Computed values

Within r2SCAN, trigonal SnVS3Se (P3m1, #156) is found to have a net magnetic moment of 0.2 μB per atom.